First-principles data

cyclo[CH(SiCl3)CHCHCHCH] adsorbed on Si-terminated TiSi(210) (axes b < c < a) by rev-vdW-DF2 → ΔZPE of adsorption -0.01 eV, net Bader charge of the adsorbate -0.17 e, adsorption-induced work function change at a coverage of one adsorbate per 0.97 nm² -0.47 eV, maximum harmonic vibrational wavenumber of the adsorbate 3135 cm-1
C segregated to the coincidence interface between Mo(110) and Ru(0001), interfacial solute density of one atom per 1.05 nm², 15:16 surface cells in coincidence at 24.7°, ruthenium layer strained by 3% and 0.9% by RPBE (remark: the same calculation in r2SCAN missed its lab check; an idealized interface, with no sites tried inside the Ru) → free-surface minus interface segregation energy per solute atom (Rice-Wang, negative = embrittling), with the solute on the Ru fracture surface -0.36 eV
bare (111)-oriented rhodium surface, surface Rh atom (bonded to 9 Rh, and to C of the adsorbate; 0.1 Å above the adsorbate-free surface's top heavy atom) beside reacted MgCp2 (split into C5H5Mg (on Rh) and C5H5 (on Rh)), adsorbed at an areal density of 1.01/nm² by r2SCAN on r2SCAN+rVV10 geometries (remark: other products may be lower) → initial-state Bader charge of Rh (no core hole) 0.07 e, net Bader charge of the core-ionized rhodium atom, core-hole charge included -0.06 e
the reaction MoCl5* → MoCl4* + Cl* on Mo(110) precovered with 5.3 Cl per nm², 1.12 nm² cell by r2SCAN+rVV10//rev-vdW-DF2 (remark: the same calculation in rev-vdW-DF2 missed its lab check on clean surfaces' barriers; the layer rearranges into a higher form than its reference, and a lower one may exist; the barrier may be too low, as DFT didn't follow the whole path; the clean surface's value is doubtful) → ΔE_TS relative to the clean surface (gas-phase reference for both) 2.14 eV
amorphous InGaZnO4 with a low mass density of 5.53 g cm⁻³, O atom (bonded to 3 In; 3.85 Å from the defect) at interstitial H (charge -1; as H on metal; nearest metals Ga at 1.6 Å, Zn at 1.7 Å, Ga at 3.1 Å, Ga at 3.1 Å and Ga at 3.1 Å) by r²SCAN (remark: not checked against measurements; a learned potential made the glass; usually not the lowest form at this charge; without the cell's charged background, about 0.2 eV higher per unit of positive charge; with the core hole its sign may differ) → initial-state O 1s binding energy relative to the average for oxygen in the defect-free film -0.87 eV, initial-state contribution to the O 1s binding energy shift, referenced to the same atom with no defect present -0.11 eV
alpha-quartz O2Si (space group P3221), Al_Si–B_Si pair, charge -1, spin 1/2, about C1 symmetry, nucleus: Si with 4 O at 1.59 to 1.63 Å, 3.24 Å from the atom with the most spin by DD-PBE0 on HSE06 geometries (remark: HSE06, which gave the structure, may spread the hole too far; the isotropic part lacks core polarization) → Fermi-contact hyperfine coupling a for silicon-29 1.87 MHz, axial spin-dipolar term b of the ²⁹Si A-tensor (A∥ = a_iso + 2b) -0.40 MHz
wurtzite AlN with 33.3% Sc on the cation sublattice, (0001) film, 0% biaxial strain, one Al32Sc16N48 SQS, single-domain by r²SCAN (remark: not checked against measurements) → piezoelectric constant e33 2.42 C/m2, piezoelectric constant e31 -0.72 C/m2, piezoelectric constant e15 -0.23 C/m2, clamped-film piezoelectric coefficient e31,f -2.21 C/m2
Si0.5Ge0.5(100)(2×1) at 1 ML H coverage (one H on each dimer atom), reaction AsH3 → AsH2* + H* (opening one of the surface's Si-Ge bonds), 1.22 nm² of surface per supercell by ωB97M-V//r2SCAN+rVV10 (remark: not checked against measurements; one random arrangement of the alloy) → reaction energy with the products still adsorbed, referenced to the separated reactants -0.50 eV
the reaction CH3C(O)CHCHCHC* + O* → CH3C(O)CHCCHC* + OH* on Ru(0001) by r2SCAN+rVV10//rev-vdW-DF2 (remark: the same calculation in rev-vdW-DF2 missed its lab check) → energy barrier measured from the isolated adsorbed reactants 1.64 eV
reaction of IrCl3 with SiH4 to form Ir(SiH3)Cl2 and HCl in the gas phase by ωB97X-D3(BJ) → bond length r(Ir–Cl) (reactant 1, reacting bond) 2.18 Å, MBO(Ir–Cl) for the reacting bond in the first reactant 1.14, Ir Hirshfeld charge (first reactant) 0.28 e, d(H–Si) of the reacting bond in the second reactant 1.48 Å, Mayer's bond order for the reacting hydrogen-silicon bond in the second-listed reactant 0.96
amorphous silicon oxycarbide with 9% C and no H (modelled as Si42C10O64), one NO molecule, at one cell's bottleneck, in a ring of 6 Si, 1 C and 5 O atoms, centred 1.6 Å from the nearest atom of the undisturbed glass, closest contact O to O 2.27 Å by rev-vdW-DF2 on r2SCAN+rVV10 geometries (remark: not checked against measurements; the glass is a bond-switching model; the search can miss sites where the gas takes an electron or reacts) → E_a for permeation (highest transition state on the easiest route through the glass vs. the free gas) 2.15 eV, migration energy E_m (deepest site to the peak of the lowest-barrier path across the glass) 2.47 eV
gas-phase reaction IrF5 → IrF4 + F by PBE0-D3(BJ) (remark: not checked against measurements) → bond dissociation energy at 298 K (as an enthalpy) 174.8 kJ/mol, ΔrS(298 K, 1 bar) 119 J/(mol K)
bare W(110), reaction WCl5 → WCl4* + Cl* at a full inhibitor layer of (dimethylamino)trimethylsilane (bound by SiMe3(NMe2) → SiC5H14N* + ½ H2; 2.0 per nm²), 1.48 nm² cell by rev-vdW-DF2//r2SCAN+rVV10 (remark: not checked against measurements; from a constrained structure, not a true saddle; the inhibitors move aside, over an unknown barrier) → TS energy relative to separated reactants -4.22 eV, activation energy from the adsorbed state 0.43 eV
zinc-blende InP, O_i defect, uncharged defects, concentration 1×10^20 cm^-3 by PBEsol (partly with r2SCAN force constants) + T-matrix and Boltzmann transport (remark: the same calculation in r2SCAN missed its lab check; rough, as an atom is too loosely held to be harmonic) → phonon thermal conductivity at 300 K including only the defect's force-constant perturbation and not its mass 21.0 W/mK
amorphous In-Ga-Zn oxide (In:Ga:Zn = 3:1:2), O atom (bonded to 2 In and 1 Zn at 1.91 to 2.11 Å), defect-free, quenched sample 5 by HSE06 on r2SCAN geometries (remark: such values missed their lab check; a learned potential made the glass) → ¹⁷O QCC (C_Q) 5.81 MHz
gas-phase dissociative ionization e⁻ + CaMe → Ca + CH3⁺ + 2 e⁻ by PBE0-D3(BJ)//ωB97X-D3(BJ) (remark: not checked against measurements) → thermochemical threshold at 0 K 11.58 eV
diamond cubic Si, Pt_Si–Na_i pair, spin-polarized, total moment 1 μB at charge state +2 and 0 μB at charge state +1 by DD-r2SCAN (remark: the spin is unsure; the pair isn't bound at some charges; such values missed their lab check) → reorganisation energy λ for q = +2, starting at the q = +1 equilibrium geometry 0.13 eV, Huang–Rhys factor in charge state +2, starting from the geometry of charge state +1 8.8, 1D effective phonon energy ħΩ, charge +2, +2/+1 CCD 14 meV, reorganisation energy λ for q = +1, starting at the q = +2 equilibrium geometry 0.14 eV, Huang–Rhys factor in charge state +1, starting from the geometry of charge state +2 7.0, 1D effective phonon energy ħΩ, charge +1, +2/+1 CCD 19 meV
cubic MgO (space group Fm-3m), (311) face, 16.4 Å thick slab with O- and Mg-terminated faces, cleaved between planes 0.63 Å apart, relaxed in a (1×1) surface cell by r²SCAN (remark: may depend on the slab's thickness) → E_vac − E_F (on the side cut with O outermost) 5.62 eV, E_vac − E_F (on the side cut with Mg outermost) 3.95 eV
gaseous Al(SiF2CH3)(CH3)2 by ωB97X-D3(BJ) → dipole moment μ 2.72 D
COOH* → CO2* + H* on Pt(111) by rev-vdW-DF2 (remark: not checked against measurements) → surface reaction energy ΔE, each adsorbate in its own cell 0.00 eV
In-Ga-Zn oxide (amorphous, 5:1:3 metal atomic ratio), O atom (of those within 4 Å) whose 1s level changes most at an O vacancy (charge +2) by LAK with a full core hole on r2SCAN geometries (remark: such values missed their lab check; a learned potential made the glass; some sites aren't minima in HSE06; some sites include a lasting rearrangement of the glass) → mean change in the oxygen K-edge X-ray absorption onset energy of the same atom on introducing the defect (16 sites) -0.35 eV, change in onset energy of an atom's O K-edge absorption on introducing the defect, lowest of 16 sites -0.97 eV, maximum signed shift among 16 sites of the O K-edge NEXAFS onset from that of the same atom in the defect-free cell 0.13 eV, 1σ dispersion of the change in onset position of the oxygen K absorption edge over 16 sites 0.32 eV, O K-edge onset shift relative to the same atom without the defect, averaged over the 3 sites bonded to 2 In and 2 Zn -0.75 eV, O K-edge onset shift relative to the same atom without the defect, averaged over the 4 sites bonded to 3 In and 1 Zn -0.10 eV
exchange reaction ZrCl4(g) + SiH2Cl2(g) → ZrHCl3(g) + SiHCl3(g) by CCSD(T)//ωB97X-D3(BJ) (remark: not checked against measurements) → reaction enthalpy ΔH_r (298 K) 109.6 kJ/mol
In-Ga-Zn oxide (amorphous, 5:1:6 metal atomic ratio), O atom (neighbours Ga at 1.81 Å (which has 3 O), Zn at 2.01 Å (5 O), Zn at 2.03 Å (4 O), Zn at 2.42 Å (5 O); 2.6 Å from the defect) at an O vacancy (charge +1; the missing O was bonded to 2 In and 1 Ga; nearest metals Ga at 1.6 Å, In at 2.0 Å, Zn at 3.2 Å, Zn at 3.3 Å and In at 3.3 Å) by r²SCAN (remark: a learned potential made the glass; this form is never the stable one in HSE06) → s-like net spin within the atom's PAW radius 0.002 electrons, atomic p spin population (PAW sphere) 0.057 electrons
clean (100) surface of TiN, reaction [CHO2]* + MoO2Cl2 → Cl* + [CHO2]MoO2Cl* at a full inhibitor layer of HCOOH (bound by HCOOH → CHO2* + ½ H2; 5.6 per nm²), 1.78 nm² of surface per supercell by r2SCAN+rVV10 (remark: not checked against measurements; in the adsorbed product the ligand only bridges to the surface) → reaction energy with the products still adsorbed, referenced to the separated reactants -0.28 eV